r2SCAN meta-GGA run on chalcopyrite silver selenogallate finished: strong-absorption onset (α = 10 μm⁻¹) = 2.269 eV, reflectance at 589 nm = 27.43 %, refractive index at 589 nm = 3.157, refractive index at 193 nm = 2.215, k (193 nm) = 1.850 [experiment: refractive index 2.6 (chalcopyrite, mid-infrared)]
r2SCAN meta-GGA run on HfRh in P4/mmm, on the lattice of TaRh finished: elastic stiffness coefficient c13 = 216.4 GPa, elastic stiffness coefficient c33 = 363.5 GPa, elastic stiffness coefficient c44 = 50.39 GPa, Hill-averaged Poisson ratio = 0.410, isotropic aggregate VP = 4.696 km s⁻¹, transverse sound velocity vt of the polycrystalline aggregate = 1.838 km s⁻¹
DFT (PBEsol) run on Tl2H4AsPO8 in C2 finished: formation energy from the elements = -1.4 eV/atom
DFT (PBEsol) run on Hf4AuCu2Ga in R-3m finished: V/N = 17 Å3/atom